DFT results

missing O atom with H added, near the boundary of amorphous SiO2 on amorphous InGaZnO4, 5.6 Å deep in a-SiO2, measured from interface 2 by r2SCAN (remark: one site in one model; shallow levels aren't counted; the passivant doesn't stay bonded at the defect) -> thermodynamically stable charge state with EF at the valence band maximum of amorphous InGaZnO4 3 e, equilibrium charge state at EF = EC in a-InGaZnO4 1 e
an O vacancy with added NH near the interface of amorphous Al2O3 on amorphous InGaZnO4, 1.5 Å into the amorphous InGaZnO4 from interface 1 by r2SCAN (remark: one site in one model; shallow levels aren't counted; the passivant doesn't stay bonded at the defect; includes a wider rearrangement of the stack; a more oxidized form may be more stable) -> thermodynamically stable charge state with EF at the valence band maximum of amorphous InGaZnO4 6 e
Sn_Ga + F near the interface of amorphous HfO2 on amorphous InGaZnO4, 1.1 Å deep in a-InGaZnO4, measured from interface 1 by HISS (remark: one site in one model; shallow levels aren't counted; the passivant doesn't stay bonded at the defect; includes a wider rearrangement of the stack) -> thermodynamically stable charge state with EF at the valence band maximum of amorphous InGaZnO4 2 e, equilibrium charge state at EF = EC in a-InGaZnO4 0.00 e